DFT results

compound  symmetry  case  method  result  experiment
Ca3Al2As4  C2/c  +2.4% biaxial strain in the (010) plane  DFT (PBEsol)  atomic volume 25 Å3/atom  -
CdH4O2Br2  C2/m  -  evGW@r2SCAN  calculated min. direct gap 6.590 eV  -
ordered Sc0.75In0.25N  Pm-3m  at 6 GPa  DFT (PBEsol)  atomic volume 11 Å3/atom  -
AlB2-type zirconium diboride  -  -  r2SCAN meta-GGA  min. optical phonon freq. at Γ (imag. as negative) 453.8 cm⁻¹; ab-plane electron-phonon resistivity at 300 K 4.864 μΩ-cm; phonon-limited resistivity along the c axis at 300 K 5.920 μΩ-cm; electron-phonon coupling parameter 0.126; electronic MFP λ_e (T = 300 K) 46.85 nm  resistivity = 9.2 μΩ cm (298 K)
LaScPt2Ge2  P-3m1  -  HSE06 hybrid DFT  incompressibility 123 GPa  -
Sc2In2BN5  R3m  -  HSE06 hybrid DFT  ρ 6.281 g cm⁻³; nearest-neighbor distance averaged over all atoms 2.165 angstrom; unit-cell edge length a 3.126 angstrom; unit cell dimension c 37.53 angstrom; average B-site bond length (6 nearest neighbors) 2.032 angstrom  -
TiS2  R-3m  -  DFT-LDA  DOS near E_F (about ±0.2 eV) 0.172 states/eV per atom; mean Fermi velocity ⟨v_F⟩ 3.080 10⁵ m/s  -
TiNi2Al3  P4/mmm  on the lattice of CoNi2Al3  DFT-LDA  DOS near E_F (about ±0.2 eV) 0.459 states/eV per atom  -